Calculated properties

HSE06 ΔSCF on r2SCAN geometries predicts that a Ga atom (neighbours O at 1.83, 1.83 and 1.88 Å; H at 1.55 Å; nearest metal Zn at 2.90 Å; 1.55 Å from the defect) at an O vacancy holding one H (charge -1; as H on metal; the missing O was bonded to 1 In, 1 Ga and 2 Zn; nearest metals Ga at 2.0 Å, In at 2.1 Å, Zn at 2.3 Å, Zn at 2.4 Å and In at 3.6 Å) in InGaZnO4 with an amorphous structure (remark: not checked against measurements; a learned potential made the glass; it may ionize in a larger cell; metals trap two of the electrons, and in HSE06 such forms are almost never as stable as charge +1; without the cell's charged background, about 0.2 eV higher per unit of positive charge) has an E_B(Ga 2p) − ⟨E_B(Ga 2p, defect-free film)⟩ of -0.17 eV.